DFT results

With hybrid DFT (HSE06), we obtain for extra O atom at an interstitial site near the amorphous HfO2/amorphous Al2O3 interface (charge-dependent bonding (+2: 2 Hf + 1 O, -2: 3 Hf), 3.1 Å within a-HfO2 from interface 1) (remark: one site in one model; shallow levels aren't counted; includes a wider rearrangement of the stack; the defect moves or rebonds away from this site) a preferred charge state for a Fermi level at the valence band top of amorphous HfO2 of 2 e and a stable charge state at the CBM of amorphous HfO2 of -2 e.

Calculations on aluminum on the hafnium site near the interface of a-HfO2 on a-SiO2 (0.2 Å deep in the a-HfO2 layer measured from interface 2, bonded to 7 O) with TASK (remark: one site in one model; shallow levels aren't counted) yield a preferred charge state for a Fermi level at the valence band top of amorphous HfO2 of 0.00 e and a stable charge state at the CBM of amorphous HfO2 of -1 e.